Crystal  Symmetry  System  Functional  Remark  Work function φ [eV]
tetragonal LaAuZn₂In(100) surface  I4̄m2, no. 119  4.4 Å film  HSE06  -  3.9
tetragonal U₂RhC₂(001) surface  I4/mmm, no. 139  6.2 Å film  r2SCAN  doubtful: the cell isn't fully relaxed  3.4
tetragonal HfRh₂Al₅(100) surface  I4/mmm, no. 139  10.1 Å film  PBEsol  -  4.6
cubic ScIrBi(110) surface  F4̄3m, no. 216  11.3 Å film  LDA  -  4.1
TiNiAl₂  -  thin (001)-oriented layer, about 12 Å thick (on the ordered crystal's own axes), with Cu for the outermost Al  PBEsol  -  4.5
Mo4C3  R3m  (11-20) surface, 4.5 Å film  HSE12  -  4.1
PtPdSi  Amm2  (010) surface, 14.9 Å film  PBEsol  doubtful: the cells may differ in a second way, such as a distortion that only some of them made, so their differences needn't come from the stated change  4.8
PtZn3  -  (100) film, about 8 Å thick, with Pd for the outermost Pt  HISS  doubtful  4.5
PtAg₅  -  thin (101̄0)-oriented layer, about 13 Å thick ({11-20} on the underlying hexagonal axes), with Au for the outermost Ag  r2SCAN  -  5.0
hexagonal LaScNiP₂(101̄0) surface  P6₃mc, no. 186  13.8 Å film  r2SCAN  -  3.2
Ag3SF2  Immm  (010) surface, 7.3 Å film  HSE06  -  5.5
MoIr2  Pnma  (100) surface, 7.1 Å film  GAM  -  4.8
tetragonal YZnRhGe₂(100) surface  I4̄m2, no. 119  8.0 Å film  r2SCAN+rVV10  -  3.8
orthorhombic RuIr(001) surface  Pmma, no. 51  18.8 Å film  r2SCAN  -  5.3
Ti4AgAl5  P4/mmm  (110) surface, 8.0 Å film  PBEsol  -  4.2
tetragonal Y₄AgAl₃(110) surface  P4/mmm, no. 123  7.5 Å film  EV93  -  3.2
hexagonal Ta₂NiAl₃(101̄0) surface  P6₃/mmc, no. 194  4.4 Å film  r2SCAN  -  4.3
Ti3AsSe3  P63/m  (0001) surface, 8.8 Å film  r2SCAN+rVV10  -  4.5
cubic Hf₂MoPd(110) surface  Fm3̄m, no. 225  6.9 Å film  PBEsol  -  4.4
rhombohedral MoPd₃(112̄0) surface  R3̄m, no. 166  5.5 Å film  PBEsol  -  4.8
triclinic PdSeI₂(010) surface  P1̄, no. 2  12.8 Å film  LDA  -  5.8
rhombohedral Hf₃N₂(101̄1) surface  R3̄c, no. 167  4.6 Å film  r2SCAN  -  3.1
TaAlSi  -  (0001) film, about 11 Å thick, with Ge for the outermost Al  r2SCAN  -  4.1
Ta₂AlC MAX phase(112̄0) surface  P6₃/mmc, no. 194  7.7 Å film  r2SCAN  -  3.8